Simulation summary

Q: What does r²SCAN ΔSCF on r²SCAN+rVV10 geometries give for a Cl atom (bonded to Ta; Cl-Ta 2.44 Å) of intact adsorbed TaCl5 on clean (0001) face of Al2O3 in the alpha phase (θ = 0.73 nm⁻²) (remark: not checked against measurements)?
A: The core-level Cl 2p3/2 binding-energy shift (relative to Cl bonded to Ta in gaseous TaCl5, a mean over 5 such atoms) is -3.14 eV, the initial-state part of the Cl 2p3/2 shift (relative to Cl bonded to Ta in gaseous TaCl5, a mean over 5 such atoms) is -2.16 eV and the final-state (screening) part of the Cl 2p3/2 shift (relative to Cl bonded to Ta in gaseous TaCl5, a mean over 5 such atoms) is -0.98 eV.

Q: What does rev-vdW-DF2 give for the reaction Mo((CH3)3CN)2(N(CH3)2)2* → Mo((CH3)3CN)2(N(CH3)2)* + N(CH3)2* on Si-terminated tetragonal MoSi2(112) precovered with 4.8 Cl per nm² (1.65 nm² cell) (remark: this method missed its lab check on clean surfaces' barriers; the surface itself rearranges; the layer rearranges into a higher form than its reference, and a lower one may exist)?
A: The activation barrier from the adsorbed reactant is 1.14 eV.

Task: estimate the r²SCAN result for the Cl_Mo-N_i pair in cubic Mo in Im-3m (108-site supercell, pair distance 3.79 Å, no shared host neighbors, N coordinated to 6 Mo).
Answer: shortest N-Mo distance 1.93 Å

Task: estimate the HSE result for Mn_Ti in rutile TiO2 in P42/mnm (charge -1, spin 2, about D2h symmetry, nucleus: O with 3 Ti at 1.95 Å, 4.55 Å from the atom with the most spin, mean of 2 alike).
Answer: isotropic ¹⁷O hyperfine coupling a -0.20 MHz, axial ¹⁷O hyperfine coupling b (A∥ = a + 2b) -0.19 MHz, quadrupole coupling eQVzz/h of ¹⁷O 1.50 MHz, field-gradient asymmetry η 0.51 and net spin on the atom (in its Voronoi cell) 0.002 electrons

Task: estimate the r²SCAN result for the Y_Hf-Ti_Hf associate in monoclinic HfO2 in P21/c (most stable configuration of each charge state) (remark: the pair may not be bound; the supercell may bias an open shell's anisotropy; not checked against measurements).
Answer: lowest principal value of the elastic dipole (positive if it expands the crystal) (charge -2, Fermi level at the valence band top) 4.6 eV, middle principal value of the elastic dipole (positive if it expands the crystal) (charge -2, Fermi level at the valence band top) 6.0 eV and highest principal value of the elastic dipole (positive if it expands the crystal) (charge -2, Fermi level at the valence band top) 14.9 eV

Task: estimate the HSE06 on r²SCAN+rVV10 geometries result for Y-doped polar orthorhombic HfO2 (Pca2₁) with Y on 12.5% of cation sites and charge-compensating vacancies on 3.12% of O sites ((001) layer, -2% biaxial strain, one quasi-random Hf28Y4O62 structure, lowest polarization-inversion path found with no constraint on the path, 32 formula units) (remark: not checked against measurements).
Answer: switching barrier 35.4 meV per formula unit

Q: What does HSE06 on r²SCAN+rVV10 geometries give for 2H-MoTe2:O (P63/mmc, 6.25% Te-site substitution, [O] = 1.6×10²¹ cm⁻³) (bulk layered compound, periodic impurities in the neutral charge state, lattice vectors from r2SCAN+rVV10 before doping, SOC off) (remark: not checked against measurements)?
A: The number of free carriers per dopant in the host's bands is 0.00 and the calculated band gap of the undoped host is 1.180 eV.

Q: What does r²SCAN+rVV10 give for Er-doped polar orthorhombic ZrO2 (Pca2₁) with Er on 6.25% of cation sites and charge-compensating vacancies on 1.56% of O sites ((001) film, 0% biaxial strain, Zr30Er2O63 SQS cell, homogeneous polarization switching via Pbcm with O crossing the cation planes)?
A: The mean travel of the anions relative to the cations is 0.717 Å and the effective charge of an anion over its travel is -2.01 e.

Q: What does r²SCAN+rVV10 give for the reaction O-H* + Al2Me6 → O-Al2Me5* + CH4 (first ligand exchange) on α-cristobalite SiO2(101) with 4.9 single silanols per nm² (1.63 nm² cell)?
A: The length of the new Al-O bond in the product is 1.75 Å.

Task: estimate the r²SCAN ΔSCF on r²SCAN+rVV10 geometries result for a surface O atom (bonded to 2 H and 3 Mg; donating an H bond to Br, donating 2 H bonds to O; 0.2 Å above the adsorbate-free surface's top heavy atom) beside reacted HBr (split into Br (with no bond to the surface) and H (on O)) on hydroxylated MgO(111) surface with 13.1 bridging OH groups per nm² (θ = 1.09 nm⁻²) (remark: its lab check passed, but had no case like this; other products may be lower).
Answer: core-level O 1s binding energy (from the vacuum level of the adsorbate-free surface, calibrated to one measured line) 536.16 eV, core-level O 1s binding-energy shift (relative to the substrate's own line) 3.93 eV, initial-state part of the O 1s shift (relative to the substrate's own line) 3.20 eV and final-state (screening) part of the O 1s shift (relative to the substrate's own line) 0.73 eV

Q: What does GGA-PBEsol give for a single Ti adatom at an A step (with a square microfacet) of Ir(111) (remark: the same calculation in r2SCAN+rVV10 missed its lab check on metal adatoms)?
A: The adsorption energy at the step's foot, from the free atom (negative if bound) is -8.457 eV.

Q: What does LC-ωPBE-D3(BJ)/SMD//B3LYP-D4 give for the attack of aqueous F⁻, accompanied by NH4⁺, that breaks the Si–Si bond of the Si cluster model SiHF2-SiH3 (3 additional explicit water molecules, 1 M preassociated etchant, associative pathway) (remark: this method missed its lab check)?
A: The Gibbs energy barrier at 25 °C (largest rise from the reactants or any minimum reached first, even off the path) is 88.0 kJ/mol and the log10 of the Eyring rate per bond in s⁻¹ (25 °C, 1 mol/L of preassociated etchant) is -2.6.

Q: What does r²SCAN give for I_i diffusion in tetragonal titanium aluminum nitride TiAlN2 in I41/amd (at rest I takes a site of N and pushes that atom out, at the highest saddle for diffusion within the (001) plane, I next to 4 N and 3 Al and 4 Ti, host N displaced off the lattice sites) (remark: rough, from a coarse k-mesh)?
A: The relaxation volume is 40.5 Å³.

Q: What does r²SCAN+rVV10 give for the reaction C2H5* → H* + C2H4(g) (β-hydride elimination; the group's β H atom goes to the As atom that bore the alkyl) at the two atoms of one dimer (As-C2H5 and bare As) on otherwise clean AlAs(001)-c(4×4)β (middle dimer in its block, cell area 1.28 nm²) (remark: other bonds change too; the surface rearranged as it relaxed)?
A: The zero-point correction to the activation barrier (from the start of the path) is -0.23 eV and the zero-point correction to the reaction energy (to the separated products) is -0.19 eV.

Task: estimate the r²SCAN+rVV10 result for the etch step (*N)2Si(OH)2 + H2O(g) → (*N)Si(OH)3 + *NH (H2O breaking the Si-N back bond, with a neighbouring group of the surface as the proton's relay; once the site has reacted with 1 H2O) on Si3N4 (amorphous, surface NH2: 4.3 nm⁻², surface NH: 4.3 nm⁻²) (fourfold-coordinated Si, initially 1.65/1.66 Å from its O neighbors and 1.74/1.74 Å from its N neighbors, 1.74 Å bond dissociates, 1.16 nm² simulation cell) (remark: not checked against measurements; its edge-sharing tetrahedra may be unusually reactive; one patch of a glass that a learned potential made; one site of one small amorphous model; the surface is metastable, as it has a lower form).
Answer: reaction energy (from the separated reactants to the product) -1.04 eV

Q: What does r²SCAN+rVV10 give for the 7-cation-layer free-standing (100) slab of NaCl-type MgO (Fm-3m) (1 Ba_Mg in a bare 3×3 cell of 79 Å², dopants in the innermost layers) (remark: not checked against measurements)?
A: The solution energy (taking up rock-salt BaO and giving off rock-salt MgO) is 5.637 eV per Ba and the magnitude of the change on doping in the vacuum-level step is 0.00 eV.

Task: estimate the r²SCAN on HSE06 geometries result for the Ni_i-Zn_Si associate in diamond cubic Si in Fd-3m (charge -1, spin 1/2, about Cs symmetry, nucleus: Si with 1 Ni at 2.32 Å, 3 Si at 2.33 to 2.36 Å and 1 Zn at 2.52 Å, 2.32 Å from the atom with the most spin, mean of 2 alike).
Answer: net spin on the atom (in its Voronoi cell) 0.127 electrons

Q: What does PBEsol on r²SCAN geometries give for Na_Al in cubic Au-Al compound AuAl2 in Fm-3m (remark: not checked against measurements)?
A: The solution energy (against bulk Na and bulk Al) is 1.33 eV.

Task: estimate the transition-state theory on HSE06//r²SCAN+rVV10 with r²SCAN+rVV10's prefactor result for a single Sb adatom on bare GaAs(110) (remark: the same calculation in r2SCAN+rVV10 missed its lab check on barriers).
Answer: rate per path of hopping in the second easiest direction (25 °C) 7.6e-08 s⁻¹, rate per path of hopping in the second easiest direction (100 °C) 0.00067 s⁻¹, rate per path of hopping in the second easiest direction (250 °C) 21 s⁻¹ and rate per path of hopping in the second easiest direction (400 °C) 6700 s⁻¹

Q: What does r²SCAN + spin-orbit coupling + Boltzmann transport give for orthorhombic Lu-Ni-In compound Lu2Ni2In in Cmmm (a < b setting) (remark: the same calculation in r2SCAN missed its lab check)?
A: The phonon-limited resistivity at 373 K (along a) is 13.8 μΩ cm, the phonon-limited resistivity at 373 K (along b) is 45.6 μΩ cm, the phonon-limited resistivity at 373 K (along c) is 16.6 μΩ cm and the phonon-limited resistivity at 373 K (averaged over directions) is 19.4 μΩ cm.

Task: estimate the r²SCAN with semicore states result for an In atom (bonded to 5 O at 2.07 to 2.15 Å) (the higher in coupling of 2 such) in a-In-Zn-O (cation ratio In:Zn = 5:1) (defect-free, melt-quenched sample 4) (remark: such values missed their lab check, which had only other elements; a learned potential made the glass).
Answer: quadrupole coupling C_Q of ¹¹⁵In 244 MHz

Task: estimate the r²SCAN+rVV10 result for the etch step *OH + *OH → *O + H2O(g) (H2O forming from OH and a neighbouring OH; once the site has reacted with 2 HF) on pristine monoclinic ZrO2(-111) (1.33 nm² supercell) (remark: not checked against measurements; the initial surface may have a lower form).
Answer: reaction energy (to the separated products) 2.86 eV and reaction energy (to the adsorbed products, before desorption) 1.02 eV

Q: What does r²SCAN give for a Ga atom (bonded to 4 O; to 5 O without the defect; 2.21 Å from the defect) at an O vacancy holding one H (charge +1; as H on metal; the missing O was bonded to 3 Ga; nearest metals Ga at 1.9 Å, Ga at 2.2 Å, Ga at 2.2 Å, Ga at 3.2 Å and Ga at 3.4 Å) in Ga2O3 in the amorphous state (remark: not checked against measurements; a learned potential made the glass; without the cell's charged background, about 0.2 eV higher per unit of positive charge; with the core hole its sign may differ)?
A: The initial-state Ga 1s binding-energy shift (relative to its element's mean in the defect-free film) is 0.56 eV and the initial-state Ga 1s binding-energy shift (relative to the same atom without the defect) is 0.35 eV.

Task: estimate the r²SCAN+rVV10 result for hafnium-doped wurtzite AlN (6.25% of the cation sites) with 2.08% compensating cation vacancies ((0001) layer, -2% biaxial strain, one quasi-random Al44Hf3N48 structure, lowest polarization-inversion path found with no constraint on the path, 48 formula units) (remark: not checked against measurements).
Answer: switching barrier 83.3 meV per formula unit

Q: What does rev-vdW-DF2 give for a SnSSe/ZrS2 van der Waals bilayer in AbC BcA stacking, upper SnSSe layer with S facing ZrS2, Se facing vacuum and Sn in between (site order bottom to top, uppercase = anion, coherently strained layers) (remark: not checked against measurements)?
A: The electrostatic potential step (vacuum above minus below) is 253.0 mV, the interlayer shear mode of rigid layers is 13.9 cm-1 and the interlayer breathing mode of rigid layers is 33.9 cm-1.

Q: What does r²SCAN+rVV10 give for a gain peak (mostly the antisymmetric C-H stretch of CH3 bonded to Si) in the infrared difference spectrum (after less before, reacting groups only, field normal to the surface, 20 cm-1 line width) of the step SiMe3(NMe2) → SiMe3* + NMe2* on pristine Ge(100) in the p(2×2) asymmetric-dimer structure (1.3 nm² surface cell) (remark: the product may have lower forms)?
A: The harmonic wavenumber is 3083 cm-1.

Q: What does G0W0@r²SCAN + r²SCAN relaxation energies give for W_i in cubic ordered Ga0.875Al0.125As in F-43m (ordered phase of the alloy) (remark: a lower state may be missing; spin-orbit coupling matters here, and is left out; less sure for a partly filled d or f shell; not converged with the cell's size; not checked against measurements)?
A: The transition level above valence band (+1/0) is 0.90 eV.

Q: What does HSE06 on r²SCAN geometries give for an O atom (bonded to 2 In and 2 Zn; 3.43 Å from the defect) at interstitial H (charge -1; as H on metal; nearest metals Zn at 1.7 Å, Zn at 1.7 Å, Zn at 2.1 Å, In at 3.4 Å and Zn at 3.5 Å) in a-In-Zn-O (cation ratio In:Zn = 1:1) (remark: such values missed their lab check; a learned potential made the glass; usually not the lowest form at this charge; includes a lasting rearrangement of the glass)?
A: The quadrupole coupling C_Q of ¹⁷O is -2.75 MHz.

Q: What does HSE give for a Ga dangling bond with N_3 back-bonding and an added O, near the Al2O3-on-Al0.25Ga0.75N(0001) interface (at a depth of 0.8 Å in Al0.25Ga0.75N, measured from interface 1 between its Ga face (0001) and Al2O3) (remark: one site in one model; a lower structure may be missing; the passivant also bonds to other atoms; this method missed its lab check)?
A: The transition level above valence band of Al0.25Ga0.75N (+1/0) is 0.88 eV and the transition level above valence band of Al0.25Ga0.75N (0/-1) is 1.02 eV.

Q: What does r²SCAN+rVV10 on rev-vdW-DF2 geometries give for an ordered monolayer of the phosphonic acid C4H11O3P (R-PO(OH)2 → RPO3H* + ½ H2, R = butyl) on clean TiC(100) surface (surface density 3.57 molecules per nm², 1 in each cell) (remark: this kind of calculation missed its lab check; such changes were mostly too negative)?
A: The change in work function on coating is -0.14 eV.

Q: What does rev-vdW-DF2 give for the decomposition of chemisorbed or physisorbed CH2 to surface-bound CH and H on Al/Ru-terminated RuAl(110)?
A: The C-H distance in the transition state (breaking bond) is 1.40 Å, the magnitude of the transition state's imaginary frequency (rigid slab) is 613 cm-1, the net Bader charge on the adsorbate in the transition state is -0.68 e and the zero-point correction to the forward barrier is -0.11 eV.

Task: estimate the r²SCAN result for a Ga atom (bonded to 5 O; 2.29 Å from the defect) at interstitial H (charge -1; as H on metal; nearest metals In at 1.8 Å, Ga at 2.3 Å, In at 2.9 Å, In at 2.9 Å and In at 3.7 Å) in amorphous 10:1:1 indium-gallium-zinc oxide (remark: such values missed their lab check; a learned potential made the glass; usually not the lowest form at this charge; the sign means little, as η is near 1).
Answer: quadrupole coupling C_Q of ⁷¹Ga 17.5 MHz and field-gradient asymmetry η 0.93